Calculated properties

Pb5Ba3S8 in No. 166
functional: DFT-r2SCAN
magnetic moment: 0.0 μB per atom

Rb2Au3Bi in R3m
functional: r2SCAN+rVV10
magnetic moment: 0.0 μB per atom